crystal & symmetry & functional & incompressibility [GPa] \\
\hline
In4S3Te & #6 & r2SCAN & 23 \\
FeCo2Pd & P4mm & PET-OMat-S (machine-learned potential) & 166 \\
AgAuCa2Cu2Si4 & #21 & PBEsol & 100 \\
B6V2Zr & #191 & PBEsol & 274 \\
Au2CuZn & #123 & HSE06 & 131 \\
S7SeSn3Zr & #156 & HSE06+D3(BJ) & 43 \\
Pt2S4Se2Sn & #156 & HSE06+D3(BJ) & 57 \\
CuNO3 & #167 & HSEsol & 65 \\
CGePb4Sn2 & #160 & PBEsol & 37 \\
HfMg3Zr5 & #8 & PBEsol & 72 \\
AlC2NbTi2 & #186 & PBEsol & 181 \\
CuSn3Sr2 & #8 & HSE06 & 40 \\